Simulation summary

chalcopyrite copper aluminum diselenide (I-42d) by r2SCAN -> Cu c-axis RMS displacement at 298 K 0.129 Å, root-mean-square displacement of copper perpendicular to the c axis at 298 K 0.130 Å, Al c-axis RMS displacement at 298 K 0.095 Å, root-mean-square displacement of aluminum perpendicular to the c axis at 298 K 0.097 Å, Se c-axis RMS displacement at 298 K 0.096 Å, root-mean-square displacement of selenium perpendicular to the c axis at 298 K 0.094 Å
alpha-KHF2 (I4/mcm) by r2SCAN -> K c-axis RMS displacement at 298 K 0.128 Å, root-mean-square displacement of potassium perpendicular to the c axis at 298 K 0.140 Å, H c-axis RMS displacement at 298 K 0.175 Å, root-mean-square displacement of hydrogen perpendicular to the c axis at 298 K 0.163 Å, F c-axis RMS displacement at 298 K 0.176 Å, root-mean-square displacement of fluorine perpendicular to the c axis at 298 K 0.137 Å
Bi4Ti3O12 (Cc) by r2SCAN -> r.m.s. amplitude of vibration of oxygen parallel to the a axis at 298 K 0.103 Å, r.m.s. amplitude of vibration of oxygen parallel to the b axis at 298 K 0.098 Å, O c-axis RMS displacement at 298 K 0.094 Å
NiMgO2 (I41/amd) by r2SCAN+U -> Mg c-axis RMS displacement at 298 K 0.064 Å, root-mean-square displacement of magnesium perpendicular to the c axis at 298 K 0.065 Å, Ni c-axis RMS displacement at 298 K 0.059 Å, root-mean-square displacement of nickel perpendicular to the c axis at 298 K 0.058 Å, O c-axis RMS displacement at 298 K 0.065 Å, root-mean-square displacement of oxygen perpendicular to the c axis at 298 K 0.064 Å
Tm4Ba3O9 (R32) by r2SCAN -> Ba c-axis RMS displacement at 298 K 0.195 Å, root-mean-square displacement of barium perpendicular to the c axis at 298 K 0.106 Å, Tm c-axis RMS displacement at 298 K 0.065 Å, root-mean-square displacement of thulium perpendicular to the c axis at 298 K 0.067 Å, O c-axis RMS displacement at 298 K 0.100 Å, root-mean-square displacement of oxygen perpendicular to the c axis at 298 K 0.123 Å
Y2WO6 (P2/c) by r2SCAN -> r.m.s. amplitude of vibration of oxygen parallel to the a axis at 298 K 0.079 Å, r.m.s. amplitude of vibration of oxygen parallel to the b axis at 298 K 0.077 Å, O c-axis RMS displacement at 298 K 0.074 Å
Ba3ZrF10 (Cmcm) by r2SCAN -> r.m.s. amplitude of vibration of fluorine parallel to the a axis at 298 K 0.114 Å, r.m.s. amplitude of vibration of fluorine parallel to the b axis at 298 K 0.136 Å, F c-axis RMS displacement at 298 K 0.133 Å
MnFe3Te4 (Cm) by r2SCAN -> r.m.s. amplitude of vibration of tellurium parallel to the a axis at 298 K 0.121 Å, r.m.s. amplitude of vibration of tellurium parallel to the b axis at 298 K 0.123 Å, Te c-axis RMS displacement at 298 K 0.120 Å
LiBaBS3 (P21/c) by r2SCAN -> r.m.s. amplitude of vibration of boron parallel to the a axis at 298 K 0.111 Å, r.m.s. amplitude of vibration of boron parallel to the b axis at 298 K 0.102 Å, B c-axis RMS displacement at 298 K 0.111 Å, r.m.s. amplitude of vibration of sulfur parallel to the a axis at 298 K 0.137 Å, r.m.s. amplitude of vibration of sulfur parallel to the b axis at 298 K 0.112 Å, S c-axis RMS displacement at 298 K 0.132 Å
Cu2BaO3 (Cmmm) by r2SCAN -> r.m.s. amplitude of vibration of oxygen parallel to the a axis at 298 K 0.082 Å, r.m.s. amplitude of vibration of oxygen parallel to the b axis at 298 K 0.073 Å, O c-axis RMS displacement at 298 K 0.130 Å
CuNd2RbS4 (Cmcm) by r2SCAN -> r.m.s. amplitude of vibration of rubidium parallel to the a axis at 298 K 0.117 Å, r.m.s. amplitude of vibration of rubidium parallel to the b axis at 298 K 0.115 Å, Rb c-axis RMS displacement at 298 K 0.149 Å, r.m.s. amplitude of vibration of neodymium parallel to the a axis at 298 K 0.083 Å, r.m.s. amplitude of vibration of neodymium parallel to the b axis at 298 K 0.091 Å, Nd c-axis RMS displacement at 298 K 0.090 Å
Al4Ba (I4/mmm) by r2SCAN -> Ba c-axis RMS displacement at 298 K 0.102 Å, root-mean-square displacement of barium perpendicular to the c axis at 298 K 0.087 Å, Al c-axis RMS displacement at 298 K 0.092 Å, root-mean-square displacement of aluminum perpendicular to the c axis at 298 K 0.107 Å
NiMn2Ti3P6O24 (R3) by r2SCAN+U -> P c-axis RMS displacement at 298 K 0.072 Å, root-mean-square displacement of phosphorus perpendicular to the c axis at 298 K 0.063 Å, O c-axis RMS displacement at 298 K 0.096 Å, root-mean-square displacement of oxygen perpendicular to the c axis at 298 K 0.098 Å
MnMgGe2O6 (C2/c) by r2SCAN+U -> r.m.s. amplitude of vibration of germanium parallel to the a axis at 298 K 0.063 Å, r.m.s. amplitude of vibration of germanium parallel to the b axis at 298 K 0.068 Å, Ge c-axis RMS displacement at 298 K 0.063 Å, r.m.s. amplitude of vibration of oxygen parallel to the a axis at 298 K 0.082 Å, r.m.s. amplitude of vibration of oxygen parallel to the b axis at 298 K 0.082 Å, O c-axis RMS displacement at 298 K 0.077 Å
Sc2Ba3O5Te (P4/mmm) by r2SCAN -> Te c-axis RMS displacement at 298 K 0.114 Å, root-mean-square displacement of tellurium perpendicular to the c axis at 298 K 0.086 Å
CdLaSbO (P4/nmm) by r2SCAN -> La c-axis RMS displacement at 298 K 0.096 Å, root-mean-square displacement of lanthanum perpendicular to the c axis at 298 K 0.085 Å, Cd c-axis RMS displacement at 298 K 0.141 Å, root-mean-square displacement of cadmium perpendicular to the c axis at 298 K 0.108 Å, Sb c-axis RMS displacement at 298 K 0.103 Å, root-mean-square displacement of antimony perpendicular to the c axis at 298 K 0.107 Å
La3AgSnS7 (P63) by r2SCAN -> S c-axis RMS displacement at 298 K 0.100 Å, root-mean-square displacement of sulfur perpendicular to the c axis at 298 K 0.096 Å
Ga4MnZnS8 (C2) by r2SCAN -> r.m.s. amplitude of vibration of gallium parallel to the a axis at 298 K 0.100 Å, r.m.s. amplitude of vibration of gallium parallel to the b axis at 298 K 0.095 Å, Ga c-axis RMS displacement at 298 K 0.098 Å, r.m.s. amplitude of vibration of sulfur parallel to the a axis at 298 K 0.101 Å, r.m.s. amplitude of vibration of sulfur parallel to the b axis at 298 K 0.101 Å, S c-axis RMS displacement at 298 K 0.098 Å
Cr3GaMn2S8 (R-3m) by r2SCAN -> Mn c-axis RMS displacement at 298 K 0.090 Å, root-mean-square displacement of manganese perpendicular to the c axis at 298 K 0.089 Å, Ga c-axis RMS displacement at 298 K 0.082 Å, root-mean-square displacement of gallium perpendicular to the c axis at 298 K 0.098 Å, Cr c-axis RMS displacement at 298 K 0.077 Å, root-mean-square displacement of chromium perpendicular to the c axis at 298 K 0.076 Å
Al2SrTe2Se2 (Cccm) by r2SCAN+rVV10 -> r.m.s. amplitude of vibration of tellurium parallel to the a axis at 298 K 0.101 Å, r.m.s. amplitude of vibration of tellurium parallel to the b axis at 298 K 0.107 Å, Te c-axis RMS displacement at 298 K 0.130 Å, r.m.s. amplitude of vibration of selenium parallel to the a axis at 298 K 0.110 Å, r.m.s. amplitude of vibration of selenium parallel to the b axis at 298 K 0.134 Å, Se c-axis RMS displacement at 298 K 0.106 Å
Ti8GeSi7 (P-1) by r2SCAN -> r.m.s. amplitude of vibration of titanium parallel to the a axis at 298 K 0.062 Å, r.m.s. amplitude of vibration of titanium parallel to the b axis at 298 K 0.062 Å, Ti c-axis RMS displacement at 298 K 0.063 Å, r.m.s. amplitude of vibration of germanium parallel to the a axis at 298 K 0.065 Å, r.m.s. amplitude of vibration of germanium parallel to the b axis at 298 K 0.064 Å, Ge c-axis RMS displacement at 298 K 0.060 Å
ZnYF5 (C2/c) by r2SCAN -> r.m.s. amplitude of vibration of yttrium parallel to the a axis at 298 K 0.074 Å, r.m.s. amplitude of vibration of yttrium parallel to the b axis at 298 K 0.082 Å, Y c-axis RMS displacement at 298 K 0.080 Å, r.m.s. amplitude of vibration of zinc parallel to the a axis at 298 K 0.080 Å, r.m.s. amplitude of vibration of zinc parallel to the b axis at 298 K 0.090 Å, Zn c-axis RMS displacement at 298 K 0.087 Å
LiClO4·H2O (C2/c) by r2SCAN -> r.m.s. amplitude of vibration of chlorine parallel to the a axis at 298 K 0.126 Å, r.m.s. amplitude of vibration of chlorine parallel to the b axis at 298 K 0.114 Å, Cl c-axis RMS displacement at 298 K 0.109 Å, r.m.s. amplitude of vibration of oxygen parallel to the a axis at 298 K 0.161 Å, r.m.s. amplitude of vibration of oxygen parallel to the b axis at 298 K 0.148 Å, O c-axis RMS displacement at 298 K 0.139 Å
KNH2SO3 (Pbcm) by r2SCAN -> r.m.s. amplitude of vibration of potassium parallel to the a axis at 298 K 0.149 Å, r.m.s. amplitude of vibration of potassium parallel to the b axis at 298 K 0.149 Å, K c-axis RMS displacement at 298 K 0.145 Å, r.m.s. amplitude of vibration of nitrogen parallel to the a axis at 298 K 0.160 Å, r.m.s. amplitude of vibration of nitrogen parallel to the b axis at 298 K 0.126 Å, N c-axis RMS displacement at 298 K 0.151 Å